Formula & Space group & System & Theory & Remark & Result \\
\hline
MoZn$_7$ & #225 & - & rSCAN & - & DOS near E$_F$ (about ±0.2 eV) 0.275 states/eV per atom \\
Sc$_2$Se & #129 & using the Sc$_2$S cell parameters & HSE03 & - & DOS near E$_F$ (about ±0.2 eV) 0.541 states/eV per atom \\
ScPdPtSn & #216 & - & WC & - & DOS near E$_F$ (about ±0.2 eV) 0.486 states/eV per atom; Fermi velocity averaged over the Fermi surface 5.513 10⁵ m/s \\
W2SiP & P4mm & - & r2SCAN+D3(BJ)-ATM & - & DOS near E$_F$ (about ±0.2 eV) 0.262 states/eV per atom; Fermi velocity averaged over the Fermi surface 6.718 10⁵ m/s; free-carrier plasma energy averaged over all directions 5.203 eV; ω$_p$ (basal plane) 5.117 eV; intraband plasma energy for polarisation parallel to the c axis 5.369 eV; ρ$_{0λ}$ averaged over transport directions 13.39 10⁻¹⁶ Ω m² \\
SrMgCu$_2$Hg$_2$ & #164 & - & r2SCAN-L & - & DOS near E$_F$ (about ±0.2 eV) 0.420 states/eV per atom \\
Zr3SSeTe4 & P3m1 & - & BEEF-vdW & - & DOS near E$_F$ (about ±0.2 eV) 0.233 states/eV per atom \\
fluorite-type cobalt disilicide & #225 & under uniaxial strain of -3% in the [111] direction, other dimensions fixed & hybrid DFT (HSE06) & - & DOS near E$_F$ (about ±0.2 eV) 0.256 states/eV per atom; Fermi velocity averaged over the Fermi surface 9.742 10⁵ m/s; energy relative to the unstrained structure 12.59 meV per atom; uniaxial stress (tension positive) -11.26 GPa \\
yttrium manganese gallium carbide (YMn2Ga2C) & P4/mmm & - & WC & - & DOS near E$_F$ (about ±0.2 eV) 0.609 states/eV per atom; spin polarisation near the Fermi level -16.44 %; largest on-site spin moment 1.162 μ_B \\
CoNiAgIr & #25 & uniaxial strain ∥ [010]: -1% & vdW-DF-cx & - & DOS near E$_F$ (about ±0.2 eV) 1.436 states/eV per atom; Fermi velocity averaged over the Fermi surface 1.955 10⁵ m/s; spin polarisation near the Fermi level -40.86 %; largest on-site spin moment 1.609 μ_B \\
Ga$_2$Al$_2$N$_3$P & #156 & -0.8% (0001) biaxial strain & DFT (r2SCAN) & - & DOS near E$_F$ (about ±0.2 eV) 0.043 states/eV per atom; energy relative to the unstrained structure 1.760 meV per atom; mean biaxial stress (tension positive) -2.695 GPa \\
NbVB$_2$ & #26 & - & DFT (r2SCAN) & - & DOS near E$_F$ (about ±0.2 eV) 0.247 states/eV per atom \\
PdNiCuSi & I-4m2 & - & hybrid DFT (HSE06) & - & DOS near E$_F$ (about ±0.2 eV) 0.317 states/eV per atom; Fermi velocity averaged over the Fermi surface 8.156 10⁵ m/s \\
Zr$_2$NbMo$_5$ & #12 & using the Ti$_2$NbMo$_5$ cell parameters & DFT (r2SCAN) & - & DOS near E$_F$ (about ±0.2 eV) 0.777 states/eV per atom \\
PdNiSi$_4$ & #166 & - & DFT (PBEsol) & - & DOS near E$_F$ (about ±0.2 eV) 0.334 states/eV per atom; Voigt–Reuss–Hill shear modulus 22.06 GPa; isotropic Young's modulus in the Voigt–Reuss–Hill (VRH) scheme 63.08 GPa; second-order elastic constant C$_{11}$ 195.7 GPa; second-order elastic constant C$_{12}$ 133.0 GPa; second-order elastic constant C$_{13}$ 120.3 GPa \\
Y$_5$Co$_4$Cu & #123 & - & DFT (PBEsol) & - & DOS near E$_F$ (about ±0.2 eV) 0.631 states/eV per atom; spin polarisation near the Fermi level 2.72 %; Voigt–Reuss–Hill shear modulus 42.43 GPa; isotropic Young's modulus in the Voigt–Reuss–Hill (VRH) scheme 110.1 GPa; second-order elastic constant C$_{11}$ 160.9 GPa; second-order elastic constant C$_{12}$ 46.76 GPa \\
ZrAuCl$_6$ & #2 & -2% (010) biaxial strain & r2SCAN+D3(BJ) & - & DOS near E$_F$ (about ±0.2 eV) 0.567 states/eV per atom; energy relative to the unstrained structure 4.743 meV per atom; mean biaxial stress (tension positive) -1.546 GPa \\
MgYZn2Ga & I-4m2 & on the lattice of MgYZn2Pb & DFT (r2SCAN) & - & DOS near E$_F$ (about ±0.2 eV) 0.467 states/eV per atom \\
Pd$_5$Pt & #123 & using the Pd$_5$Ni cell parameters & DFT (r2SCAN) & - & DOS near E$_F$ (about ±0.2 eV) 1.905 states/eV per atom \\
Pt$_2$MgGa & #123 & using the Pt$_2$AgGa cell parameters & LAK & - & DOS near E$_F$ (about ±0.2 eV) 0.226 states/eV per atom \\
V$_2$MoSi & #40 & - & DFT (LDA) & doubtful: the average over energy may be far from the value at the Fermi level itself, and can even change the other way & DOS near E$_F$ (about ±0.2 eV) 0.747 states/eV per atom \\
CuAl$_4$ & #187 & - & HSEsol & - & DOS near E$_F$ (about ±0.2 eV) 0.333 states/eV per atom \\
ZrWSe$_2$Te$_2$ & #187 & - & SOGGA & - & DOS near E$_F$ (about ±0.2 eV) 0.708 states/eV per atom \\
MgZrIrCo & F-43m & +3% biaxial strain in the (110) plane & DFT (PBEsol) & - & DOS near E$_F$ (about ±0.2 eV) 0.366 states/eV per atom; Fermi velocity averaged over the Fermi surface 3.344 10⁵ m/s; energy relative to the unstrained structure 22.77 meV per atom; mean biaxial stress (tension positive) 7.428 GPa \\
MgTaPt2 & P4/mmm & - & r2SCAN+SOC & - & DOS near E$_F$ (about ±0.2 eV) 0.378 states/eV per atom \\
TiCu$_2$Al & #225 & uniaxial strain ∥ [110]: -1.5% & DFT (PBEsol) & - & DOS near E$_F$ (about ±0.2 eV) 0.420 states/eV per atom; Fermi velocity averaged over the Fermi surface 4.965 10⁵ m/s; energy relative to the unstrained structure 1.243 meV per atom; uniaxial stress (tension positive) -2.256 GPa \\
Mo3N & R-3c & on the lattice of Ti3N & HISS & - & DOS near E$_F$ (about ±0.2 eV) 0.507 states/eV per atom \\
LaPt$_2$Ga & #166 & - & DFT (r2SCAN) & - & DOS near E$_F$ (about ±0.2 eV) 0.519 states/eV per atom; Fermi velocity averaged over the Fermi surface 5.790 10⁵ m/s; free-carrier plasma energy averaged over all directions 5.556 eV; ω$_p$ (basal plane) 6.107 eV; intraband plasma energy for polarisation parallel to the c axis 4.245 eV; ρ$_{0λ}$ averaged over transport directions 11.25 10⁻¹⁶ Ω m² \\
ZnSc$_4$C$_2$S & #187 & - & DFT (r2SCAN) & - & DOS near E$_F$ (about ±0.2 eV) 0.667 states/eV per atom \\
LiHf$_2$Ti & #123 & - & hybrid DFT (HSE06) & - & DOS near E$_F$ (about ±0.2 eV) 0.539 states/eV per atom; Fermi velocity averaged over the Fermi surface 3.187 10⁵ m/s; Voigt–Reuss–Hill shear modulus 44.74 GPa; isotropic Young's modulus in the Voigt–Reuss–Hill (VRH) scheme 107.8 GPa; second-order elastic constant C$_{11}$ 159.4 GPa; second-order elastic constant C$_{12}$ 9.65 GPa \\
AgAuSe$_2$ & #12 & using the AgAuS$_2$ cell parameters & vdW-DF3-opt1 & - & DOS near E$_F$ (about ±0.2 eV) 0.231 states/eV per atom; Fermi velocity averaged over the Fermi surface 4.943 10⁵ m/s \\
Hf$_3$W$_3$Ge$_2$Si & #189 & - & hybrid DFT (HSE06) & - & DOS near E$_F$ (about ±0.2 eV) 0.606 states/eV per atom; Voigt–Reuss–Hill shear modulus 98.41 GPa; isotropic Young's modulus in the Voigt–Reuss–Hill (VRH) scheme 253.0 GPa; second-order elastic constant C$_{11}$ 322.1 GPa; second-order elastic constant C$_{12}$ 142.6 GPa; second-order elastic constant C$_{13}$ 140.8 GPa \\
BaCuAl$_2$ & #166 & - & DFT (LDA) & - & DOS near E$_F$ (about ±0.2 eV) 0.788 states/eV per atom; Fermi velocity averaged over the Fermi surface 4.177 10⁵ m/s \\